First-principles data

the conversion of adsorbed C5H4Et and one O adatom into the adsorbates cyclo[C(CHCH₃)CHCHCHCH] and OH on Rh(100) was studied in r²SCAN+rVV10//rev-vdW-DF2 (remark: the same calculation in rev-vdW-DF2 missed its lab check; a lower path, on which other bonds change too, may exist), where its activation barrier from the separately adsorbed reactants equals 0.93 eV. Within rev-vdW-DF2, HCOOH* + O* → HCOO* + OH* on Ru(0001) predosed to 5.9 O per nm² (1.02 nm² surface supercell) (remark: this method missed its lab check on clean surfaces' barriers) is found to have an activation barrier from the separately adsorbed reactants of 0.31 eV, a reverse activation barrier from the separately adsorbed products of 0.64 eV and an energy of the transition state less that on the clean surface, both relative to the gas of 0.37 eV. Within rev-vdW-DF2, the reaction MoO2(acac)2* + O* → MoO2(CH3C(O)CHC(CH2)O)(acac)* + OH* on Mo(111) (acac: acetylacetonate) (remark: this method missed its lab check) is found to have an activation barrier from the separately adsorbed reactants of 0.81 eV. Within RPBE//rev-vdW-DF2, CCCH₂CH₂C(O)O* + O* → CCCH₂CHC(O)O* + OH* on Ir(100) (remark: the barrier may be too low, as DFT didn't follow the whole path) is found to have an activation barrier from the separately adsorbed reactants of 1.61 eV.